Simulation summary

We ran r²SCAN on TiV6Fe2 [C2/m] and found that its shortest V–Fe bond length is 2.48 angstrom, its dNN(V–V) is 2.51 angstrom and its shortest Ti–Fe bond length is 2.55 angstrom.

We ran r2SCAN+rVV10 on C15H18BrNO4S [#4] and found that its shortest H–O bond length is 1.01 angstrom, its shortest C–H bond length is 1.08 angstrom, its shortest C–O bond length is 1.22 angstrom, its shortest C–N bond length is 1.35 angstrom, its dNN(C–C) is 1.39 angstrom and its shortest C–S bond length is 1.81 angstrom.

We ran r2SCAN+U on Tl2CoF6 [#12] and found that its shortest Co–F bond length is 1.83 angstrom and its shortest Tl–F bond length is 2.45 angstrom.

We ran r2SCAN+U on SrCoRuO5 [#15] and found that its shortest Co–O bond length is 1.84 angstrom, its shortest Ru–O bond length is 1.92 angstrom and its shortest Sr–O bond length is 2.45 angstrom.

When Rb3Bi3NpS8 [#166] is calculated with r2SCAN+rVV10, the shortest Np–S bond length is 2.71 angstrom, the shortest Bi–S bond length is 2.83 angstrom and the shortest Rb–S bond length is 3.30 angstrom.

We ran r²SCAN on TlNpO3 [#127] and found that its shortest Np–O bond length is 2.00 angstrom and its shortest Tl–O bond length is 3.07 angstrom.

When YMnAu4 [#123] is calculated with r²SCAN, the dNN(Au–Au) is 2.74 angstrom, the shortest Mn–Au bond length is 2.83 angstrom and the shortest Y–Au bond length is 3.00 angstrom.

We ran r²SCAN on MgAg4Al [Amm2] and found that its shortest Ag–Al bond length is 2.77 angstrom and its shortest Mg–Ag bond length is 2.84 angstrom.

We ran r²SCAN on Y2Ir4CuP3 [#115] and found that its shortest Ir–P bond length is 2.24 angstrom, its shortest Ir–Cu bond length is 2.41 angstrom and its shortest Y–Ir bond length is 3.05 angstrom.

When Cs3In2PuBr9 [#12] is calculated with r2SCAN+U, the shortest In–Br bond length is 2.85 angstrom, the shortest Pu–Br bond length is 2.87 angstrom and the shortest Cs–Br bond length is 3.63 angstrom.

We ran r²SCAN on MnPd12Ga3 [#123] and found that its shortest Pd–Ga bond length is 2.71 angstrom, its dNN(Pd–Pd) is 2.72 angstrom and its shortest Mn–Pd bond length is 2.75 angstrom.

We ran r²SCAN on RhPdGe [F-43m] and found that its shortest Pd–Ge bond length is 2.49 angstrom and its shortest Rh–Ge bond length is 2.49 angstrom.